DFT results

GaAl2N3 (Cm), neutral O at an interstitial site, 36-atom cell, chemical potentials of the pure elements | GGA-PBEsol | defect formation energy: 1.2 eV
wurtzite ZnO, neutral Zn vacancy, 36-atom simulation cell, Zn-rich chemical potentials | GGA-PBEsol | defect formation energy: 5.4 eV
HfTi5N6 (P-3m1), neutral Ti vacancy (site 1 of 3), 48-atom cell, chemical potentials of the pure elements | PET-MAD-S 1.6 (machine-learned potential) | defect formation energy: 3.4 eV
Li2TaNbO6 (R3), neutral Li vacancy (site 1 of 2), 40-atom cell, chemical potentials of the pure elements | BLYP (remark: doubtful: it includes the strain energy of another functional's geometry) | defect formation energy: 5.2 eV
GeSi9 (Cm), neutral Ge interstitial, 30-atom simulation cell, Ge-rich chemical potentials | r²SCAN | defect formation energy: 4.5 eV